Simulation summary

Calculations on free-standing 2H-WSe2 ML with Nb at one W site and an H atom adsorbed beside it with HSE06 hybrid DFT (remark: the same atoms are lower as another defect; such sites, shapes and spins missed their lab check) yield a dNN(Nb–Se), q = -1 of 2.56 Å, a net atomic charge of Nb from Bader analysis, charge state -1 of 1.46 e, a dNN(H–Se), q = -1 of 1.55 Å, a perpendicular height of the H atom above the sheet's outermost atomic plane for q = -1 of 1.19 Å and a net atomic charge of H from Bader analysis, charge state -1 of -0.10 e.
With PBEsol ΔSCF on r²SCAN geometries, we obtain for a complex of C incorporated on the S sublattice and N incorporated on the S sublattice in 2H-WS2 (2H polytype, at the measured lattice, charge -1, atom: W with 1 C at 2.03 Å, 1 N at 2.04 Å and 4 S at 2.38 to 2.39 Å, 2.0 Å from the defect) (remark: such values missed their lab check, which had only other elements) a W 4f binding energy shift with respect to the pristine bulk of -0.60 eV.